Compound	Space group	System	Method	Volume [Å³/atom]
Al6WTaTi4	C2/m	-	r2SCAN	15.9
SnTiO4	Pmma	2 + 2 superlattice	rigid-ion Morse (force field)	12.3